Within GGA-PBEsol, Rb substituting for Cs in Cs2Co3S4 (space group C2/m) (1 in 8) (remark: doubtful: it relaxed to a cell whose proportions differ from the given one's by over 8%) is found to have a density of electronic states g(E) within roughly 0.4 eV on either side of the Fermi level of 0.793 states/eV per atom, a spin polarization near the Fermi level of 3.30 %, a net μ_spin per cell of 8.515 Bohr magnetons and a largest single-site spin moment (m_max) of 0.755 Bohr magnetons.
Within GGA-PBEsol, substitutional iron on the molybdenum site in monoclinic Ta₂Mo (space group C2/m, No. 12) (1 out of 12) is found to have a density of electronic states g(E) within roughly 0.4 eV on either side of the Fermi level of 0.814 states/eV per atom.
hexagonal NbWCo₆ (space group P6̄m2, No. 187) was studied in GGA-PBEsol, where its density of electronic states g(E) within roughly 0.4 eV on either side of the Fermi level equals 0.919 states/eV per atom.
Within GGA-PBEsol, substitutional lead on the tantalum site (site 1 of 2) in trigonal TiTa₂WN₄ (space group P3m1, No. 156) (1 out of 8) is found to have a density of electronic states g(E) within roughly 0.4 eV on either side of the Fermi level of 0.313 states/eV per atom.
Within optB88-vdW, TaMoN (space group P4/nmm) is found to have a density of electronic states g(E) within roughly 0.4 eV on either side of the Fermi level of 0.296 states/eV per atom.
Within r²SCAN, a neutral silver antisite on the copper site (site 2 of 3) in tetragonal AgCu₃Zn₄ (space group P4/mmm, No. 123) (cell size N_atoms = 32) is found to have a density of electronic states g(E) within roughly 0.4 eV on either side of the Fermi level of 0.237 states/eV per atom.
Co3Cu2Al2 (space group R3m) was studied in TASK, where its density of electronic states g(E) within roughly 0.4 eV on either side of the Fermi level equals 0.635 states/eV per atom, its spin polarization near the Fermi level equals -57.04 % and its largest single-site spin moment (m_max) equals 1.967 Bohr magnetons.
Within HSE, a two-dimensional structure of ZrSnSe₄ is found to have a density of electronic states g(E) within roughly 0.4 eV on either side of the Fermi level of 0.081 states/eV per atom.
Substitutional lithium on the palladium site (4-fold site) in tetragonal ScPd₇Ga₂ (space group I4/mmm, No. 139) (dopant: Li, 7.14%) was studied in MGGAC, where its density of electronic states g(E) within roughly 0.4 eV on either side of the Fermi level equals 0.255 states/eV per atom.
Within r²SCAN, Pb substituting for Sb in Sc4CSb2 (space group I4/mmm) (1 in 10) is found to have a density of electronic states g(E) within roughly 0.4 eV on either side of the Fermi level of 0.708 states/eV per atom.
Nb14VSn (space group P4/mmm) was studied in r²SCAN, where its density of electronic states g(E) within roughly 0.4 eV on either side of the Fermi level equals 1.108 states/eV per atom.
Substitutional gallium on the lead site in tetragonal Pb₂CdS₂Se (space group I4/mmm, No. 139) (1 out of 10) was studied in HSEsol, where its density of electronic states g(E) within roughly 0.4 eV on either side of the Fermi level equals 0.139 states/eV per atom.
A neutral Co vacancy (next to 4 Co and 4 Fe) in Fe3Co4 (space group R3m) (28-atom cell) was studied in GGA-PBEsol, where its density of electronic states g(E) within roughly 0.4 eV on either side of the Fermi level equals 1.032 states/eV per atom, its spin polarization near the Fermi level equals -60.62 %, its net μ_spin per cell equals 56.52 Bohr magnetons and its largest single-site spin moment (m_max) equals 2.682 Bohr magnetons.
Ta5GaB2 (space group Fmmm) was studied in GGA-PBEsol, where its density of electronic states g(E) within roughly 0.4 eV on either side of the Fermi level equals 0.464 states/eV per atom.
Within HISS, hexagonal CrNiP (space group P6̄2m, No. 189) is found to have a density of electronic states g(E) within roughly 0.4 eV on either side of the Fermi level of 0.141 states/eV per atom, a spin polarization near the Fermi level of 19.33 % and a largest single-site spin moment (m_max) of 3.280 Bohr magnetons.
triclinic NbSn₂S₅Se (space group P1, No. 1) was studied in rev-vdW-DF2, where its density of electronic states g(E) within roughly 0.4 eV on either side of the Fermi level equals 0.262 states/eV per atom.